Crystal & Space group & expt. & Method & Result \\
\hline
K2Cd2PbAs & P4mm & - & r²SCAN & mass per unit volume 5.35 g/cc; decomposition energy (negative if stable) 38 meV per atom; cohesive energy E$_c$ 1.96 eV atom⁻¹; density of states at the Fermi level 0.16 per eV per atom \\
NbBiSr$_2$O$_6$ & R3, no. 146 & - & r²SCAN & mass per unit volume 6.14 g/cc; decomposition energy (negative if stable) 72 meV per atom; cohesive energy E$_c$ 5.60 eV atom⁻¹ \\
Bi$_2$SrO$_2$F$_4$ & I4/mmm, no. 139 & - & GGA-PBEsol & mass per unit volume 7.40 g/cc \\
SnPbSeS & P4/nmm, no. 129 & - & rev-vdW-DF2 & mass per unit volume 6.73 g/cc; decomposition energy (negative if stable) 22 meV per atom; density of states at the Fermi level 0.01 per eV per atom \\
CsP$_2$ & Cmcm, no. 63 & - & r2SCAN+rVV10 & mass per unit volume 3.09 g/cc; decomposition energy (negative if stable) 87 meV per atom; cohesive energy E$_c$ 3.11 eV atom⁻¹; density of states at the Fermi level 0.17 per eV per atom \\
CsPbCO$_3$F & P$\bar{6}$m2, no. 187 & - & r²SCAN & mass per unit volume 5.50 g/cc; decomposition energy (negative if stable) -35 meV per atom; cohesive energy E$_c$ 4.86 eV atom⁻¹ \\
Ru$_2$TaTi & R$\bar{3}$m, no. 166 & - & r²SCAN & mass per unit volume 11.87 g/cc; cohesive energy E$_c$ 6.91 eV atom⁻¹; density of states at the Fermi level 0.832 per eV per atom \\
KIO3 & Pc & KIO3 (monoclinic): density 3.93 g/cm³ (305 K) & r²SCAN & mass per unit volume 4.00 g/cc \\
TaRb$_3$O$_4$ & Pmn2$_1$, no. 31 & - & r2SCAN+rVV10 & mass per unit volume 4.38 g/cc; cohesive energy E$_c$ 5.19 eV atom⁻¹ \\
BiLuSe & P4/nmm, no. 129 & - & r2SCAN+rVV10 & mass per unit volume 9.97 g/cc; decomposition energy (negative if stable) 161 meV per atom; cohesive energy E$_c$ 4.49 eV atom⁻¹; density of states at the Fermi level 0.07 per eV per atom \\
Al3 Ba4 Bi1 K1 Zn2 & P$\bar{6}$m2 & - & r²SCAN & mass per unit volume 4.76 g/cc; decomposition energy (negative if stable) 39 meV per atom; cohesive energy E$_c$ 2.71 eV atom⁻¹; density of states at the Fermi level 0.14 per eV per atom \\
Ba3TaAs3O & Pnma & - & r2SCAN+rVV10 & mass per unit volume 5.47 g/cc; decomposition energy (negative if stable) -65 meV per atom; cohesive energy E$_c$ 5.08 eV atom⁻¹ \\